With r2SCAN+rVV10 shifted to the HSE06 gap, we obtain for Cs2HfCl4F2 (C2/m) a n(589 nm) at 49° from c of 1.65, a refractive index at 589 nm for light polarized along b of 1.74 and a refractive index at 589 nm for light polarized at 38° to a of 1.74. Calculations on ZrPtGa (P-62c, no. 190) with r²SCAN yield a stiffness coefficient c$_{11}$ of 283 GPa, a stiffness coefficient c$_{12}$ of 116 GPa, a stiffness coefficient c$_{13}$ of 124 GPa, a stiffness coefficient c$_{33}$ of 236 GPa and a stiffness coefficient c$_{44}$ of 90.5 GPa. With r2SCAN+rVV10, we obtain for CsFe$_2$S$_3$ (Cmcm, no. 63) an electric field gradient (EFG) V$_{zz}$ at cesium nuclei of 1.97 ×10²¹ V/m², a Cs quadrupolar asymmetry parameter η$_Q$ of 0.55, a modulus of the cesium nuclear quadrupole coupling e²Qq/h of 0.163 MHz, a highest nuclear quadrupole resonance frequency of cesium of 0.034 MHz, an electric field gradient (EFG) V$_{zz}$ at iron nuclei of 3.09 ×10²¹ V/m² and a Fe quadrupolar asymmetry parameter η$_Q$ of 0.59. Calculations on Y2CoIr2 (Immm) with r²SCAN yield a stiffness coefficient c$_{44}$ of 26.3 GPa, a stiffness coefficient c$_{55}$ of 27.2 GPa and a stiffness coefficient c$_{66}$ of 58.6 GPa. With r²SCAN, we obtain for Sr3Pd2Sn2 (Pbcm) a Fermi-level density of states of 0.36 per eV per atom. Calculations on Rh3IrAl4 (Pmmm) with r²SCAN yield a DOS at E$_F$ with SOC of 0.24 per eV per atom and an atomization energy per atom with SOC of 5.69 eV per atom. With r²SCAN, we obtain for HfTa$_2$Fe$_3$ (P4/mmm, no. 123) a modulus of the Hf atomic spin moment with SO coupling of 0.24 μB and a net spin moment with SOC of 1.20 μB per formula unit. In experiments on La2SiO5 (P21/c), the optical gap is 4.94 eV (undoped, indirect-allowed Tauc plot, diffuse reflectance). Calculations on La2SiO5 (C2/c) with HSE06 yield a calculated bandgap of 6.28 eV.